a single interstitial Zn atom in a-SiO2 (q = +2, midgap Fermi level, mean over the most stable site in each supercell) was studied in DFT (r2SCAN) (remark: not checked against measurements; a learned potential made the glass), where its solution energy (against bulk Zn) equals 2.91 eV and its solution energy (against a free Zn atom) equals 1.43 eV.
Within HSE06 on r2SCAN+rVV10 geometries, a free-standing (101) film of 8 cation layers cut from polar orthorhombic (Pca21) ZrO2 (polar axis c, with 1 × (O replaced by N on the positive face and O replaced by F on the negative face) per 37 Å² cell) (remark: not checked against measurements; the k-mesh can miss a band edge) is found to have an ionisation energy (polarization's positive face) of 6.53 eV, an ionisation energy (polarization's negative face) of 7.44 eV, an electron affinity (polarization's positive face) of 2.01 eV, an electron affinity (polarization's negative face) of 2.91 eV and a calculated band gap (counting any surface states) of 4.53 eV.
Within r2SCAN + Landauer transport, the silver impurity at a Σ13 (510)/[001] symmetric tilt grain boundary in face-centered cubic copper (Cu-site substitution, solute areal density 3.07 nm⁻²) (remark: this method missed its lab check on pure metals' clean boundaries; may not be converged) is found to have a specific resistance added to the clean boundary's of 0.024 fΩ m², a specific resistance of 0.136 fΩ m², a mean electron reflection probability of 13.3 % and a Landauer conductance per area of 0.9787 ×10¹⁵ S/m².
SiMe3(OMe) adsorbed on bare α-Al2O3(0001) (coverage 0.73 per nm², reacted: split into SiC3H9O (on Al and O) and CH3 (on Al), 1 Si-C bond opened) was studied in ωB97M-V//r2SCAN+rVV10 (remark: not checked against measurements; other products may be lower), where its reactive adsorption energy from the gas (negative if exothermic) equals -2.19 eV.
Sb on La's site in rhombohedral LaAlO3 (space group R-3c) was studied in r2SCAN with HSE06 band edges (remark: r2SCAN misplaces the host's 4f levels; the host's gap may be too narrow), where its transition level above valence band (+2/0) equals 1.39 eV and its transition level below conduction band (+2/0) equals 3.93 eV.
Within r2SCAN+rVV10, an isolated Ne atom on a suspended pristine bilayer of hexagonal SiO2 (at the physisorption minimum) is found to have a distance from the sheet's mid-plane of 3.81 Å, a Bader charge of Ne of -0.01 e, a shortest distance from the guest Ne to the sheet's O of 3.09 Å, a largest displacement of an atom of the sheet of 0.01 Å and a net spin moment of 0.00 μB.
e + SiHCl2Br → Cl + SiHClBr+ + 2e (dissociative ionization, gas phase) was studied in r2SCAN-D4//ωB97X-D3(BJ) (remark: not checked against measurements), where its thermochemical threshold energy at 0 K equals 12.38 eV.
wz-GaN with a cation-site Lu concentration of 8.33% ((0001) film, +1% epitaxial strain, one Ga44Lu4N48 SQS supercell, single-domain state) was studied in DFT (LDA) (remark: not checked against measurements), where its piezoelectric constant e33 equals 1.24 C/m², its piezoelectric constant e31 equals -0.43 C/m², its piezoelectric constant e15 equals -0.26 C/m² and its piezoelectric constant e31,f of a clamped film equals -0.84 C/m².